- reaction SiCl3OH* → SiCl3* + OH* on Si-terminated tetragonal WSi2(112) precovered with 12.9 O per nm², 1.24 nm² cell: harmonic transition-state theory on r2SCAN+rVV10//rev-vdW-DF2 (remark: the same calculation in rev-vdW-DF2 missed its lab check on clean surfaces' barriers; the surface itself rearranges; the layer rearranges into a higher form than its reference, and a lower one may exist; may include a further rebuilding of the surface; only an estimate, as no saddle converged) log10 of the backward rate constant in s⁻¹ (300 °C, per site at unit coverages) -5.7
- reaction Ru(CH2CHCHCH2)(PhEt)* + O* → Ru(CH2CHCHCH)(PhEt)* + OH* on Ru(10-15), PhEt: ethylbenzene: harmonic transition-state theory on optB88-vdW//rev-vdW-DF2 (remark: the same calculation in rev-vdW-DF2 missed its lab check on barriers; an adsorbate's ring lies on the surface, and has nearly left its metal; a lower path, on which other bonds change too, may exist; a much lower path may exist; further bonds break past the saddle) log10 of the backward rate constant in s⁻¹ (300 °C, per site at unit coverages) -14.4
- Si2H6* → SiH3SiH2* + H* on Ni/Si-terminated NiSi(111) with 1.9 Me-amd per nm², 1.54 nm² cell, Me-amd: N,N'-dimethylacetamidinate: harmonic transition-state theory on optB88-vdW//rev-vdW-DF2 (remark: the same calculation in rev-vdW-DF2 missed its lab check on clean surfaces' barriers; the layer rearranges into a higher form than its reference, and a lower one may exist; the search may have missed a lower arrangement of the layer; getting through the layer probably has a higher barrier) log10 of the backward rate constant in s⁻¹ (300 °C, per site at unit coverages) -0.3, log10 of the reaction probability per collision from the gas (300 °C, if the layer doesn't block it) -2.3
- SiHF3(ads) → SiHF2(ads) + F(ads) on the Ir(100) surface: harmonic transition-state theory on rev-vdW-DF2 (remark: this method missed its lab check on barriers; the path may rise further; it probably has a faster way to split; only an estimate, as no saddle converged; a reactant or product has no intact minimum; further bonds break past the saddle) log10 of the backward rate constant in s⁻¹ (300 °C, per site at unit coverages) 12.5